With r²SCAN, we obtain for NaN3 [C2/m] a ΔE (vs. R-3m phase) of -1.73 meV/atom. With PET-OMat-S (machine-learned potential), we obtain for Bi [Im-3m] a ΔE (vs. R-3m phase) of 229.5 meV/atom.